| Formula | Space group | Theory | Remark | ΔHf [eV atom⁻¹] |
|---|---|---|---|---|
| Cs2InBr4Cl | I4mm | HSE | - | -1.58 |
| VCu2 | Immm | WC | doubtful: it includes the strain energy of another functional's geometry | 0.12 |
| Ru4Ir3RhCo2 | C2 | GGA-PBEsol | - | 0.04 |
| InGa2Te4 | Pm | r²SCAN+D3(BJ) | - | -0.31 |